InGaZnO$_{4}$ with an amorphous structure, O atom (bonded to 1 In, 1 Ga and 1 Zn; 2.93 Å from the defect) at an O vacancy (charge +2; the missing O was bonded to 2 In, 1 Ga and 1 Zn; nearest metals In at 2.3 Å, Zn at 2.4 Å, In at 2.5 Å, Ga at 2.8 Å and Zn at 3.3 Å); r2SCAN (remark: not checked against measurements; a learned potential made the glass; without the cell's charged background, about 0.2 eV higher per unit of positive charge; with the core hole its sign may differ); initial-state contribution to the O 1s binding energy shift from the average over O atoms in the defect-free film -0.44 eV; O 1s binding energy shift without final-state effects, relative to the same atom in the absence of the defect 0.22 eV